DFT results

Q: What does DFT-HSE06 give for Ba vacancy in double perovskite Ba2ScTaO6 in Fm-3m?
A: The ε(2-/0) − E$_{v}$ is 0.41 eV and the E$_{c}$ − ε(2-/0) is 4.25 eV.